Calculated properties

r2SCAN meta-GGA predicts that YMgTl (P-62m) has a crystallographic density Dx of 6.94 g cm⁻³, an energy relative to competing phases of -125 meV atom⁻¹, an atomisation energy per atom of 3.09 eV atom⁻¹ and a Fermi-level density of states of 0.10 per eV per atom. r2SCAN+D4 predicts that TiIBr₂ (Cmcm) has a crystallographic density Dx of 4.47 g cm⁻³. r2SCAN+rVV10 gives rock-salt ZrSe (Fm-3m) a crystallographic density Dx of 6.96 g cm⁻³, an atomisation energy per atom of 5.54 eV atom⁻¹ and a Fermi-level density of states of 0.755 per eV per atom. r2SCAN meta-GGA predicts that skutterudite cobalt triarsenide has a crystallographic density Dx of 6.83 g cm⁻³, an energy relative to competing phases of -77 meV atom⁻¹ and an atomisation energy per atom of 3.62 eV atom⁻¹. As measured, it has a density of 6.5 g/cm³ (cubic). r2SCAN+rVV10 predicts that LiBiO2 (Cc) has a crystallographic density Dx of 7.39 g cm⁻³, an energy relative to competing phases of 99 meV atom⁻¹ and an atomisation energy per atom of 4.01 eV atom⁻¹. r2SCAN meta-GGA gives LiCd₂ (Immm) a crystallographic density Dx of 6.73 g cm⁻³, an energy relative to competing phases of 14 meV atom⁻¹, an atomisation energy per atom of 1.45 eV atom⁻¹ and a Fermi-level density of states of 0.27 per eV per atom. r2SCAN meta-GGA gives Cu2BeSiTe4 (I-42m) a crystallographic density Dx of 5.58 g cm⁻³, an energy relative to competing phases of 31 meV atom⁻¹ and an atomisation energy per atom of 3.35 eV atom⁻¹. DFT (PBE) predicts that Pt₃Bi₂S₂ (I2₁3) has a crystallographic density Dx of 11.27 g cm⁻³, an energy relative to competing phases of 15 meV atom⁻¹, an atomisation energy per atom of 4.31 eV atom⁻¹ and a Fermi-level density of states of 0.21 per eV per atom. r2SCAN+rVV10 gives CsLaS2 (R-3m) a crystallographic density Dx of 4.32 g cm⁻³, an energy relative to competing phases of -128 meV atom⁻¹ and an atomisation energy per atom of 4.98 eV atom⁻¹. DFT (PBE) gives KSbSe₂ (C2/c) a crystallographic density Dx of 3.78 g cm⁻³, an energy relative to competing phases of -28 meV atom⁻¹ and an atomisation energy per atom of 2.92 eV atom⁻¹. r2SCAN+rVV10 predicts that NaU₂O₂Br₆ (Immm) has a crystallographic density Dx of 5.30 g cm⁻³, an energy relative to competing phases of 22 meV atom⁻¹ and an atomisation energy per atom of 4.63 eV atom⁻¹. r2SCAN+rVV10 predicts that SrBi₂O₆ (P-31m) has a crystallographic density Dx of 7.03 g cm⁻³, an energy relative to competing phases of 33 meV atom⁻¹ and an atomisation energy per atom of 4.23 eV atom⁻¹. r2SCAN meta-GGA gives Zr₆FeGa₂ (P-62m) a crystallographic density Dx of 6.89 g cm⁻³, an energy relative to competing phases of 40 meV atom⁻¹, an atomisation energy per atom of 5.29 eV atom⁻¹ and a Fermi-level density of states of 0.96 per eV per atom. r2SCAN meta-GGA predicts that Li₃O₃(O₂)₂ (Imm2) has a crystallographic density Dx of 2.20 g cm⁻³, an energy relative to competing phases of 116 meV atom⁻¹, an atomisation energy per atom of 3.27 eV atom⁻¹ and a Fermi-level density of states of 0.24 per eV per atom. r2SCAN+rVV10 gives Cs2SiH2Br4 (P42/mnm) a crystallographic density Dx of 3.60 g cm⁻³, an energy relative to competing phases of 42 meV atom⁻¹ and an atomisation energy per atom of 3.02 eV atom⁻¹. r2SCAN meta-GGA gives Y₄N₂SeS₂ (C2/m) a crystallographic density Dx of 4.44 g cm⁻³, an energy relative to competing phases of 19 meV atom⁻¹ and an atomisation energy per atom of 6.01 eV atom⁻¹.